elpasolite Cl6Cs2HoNa; r2SCAN+rVV10 and r2SCAN; percentage share of the strongest Raman line in the spectrum's area: 80
HoO2Rb (R-3m); r2SCAN; percentage share of the strongest Raman line in the spectrum's area: 98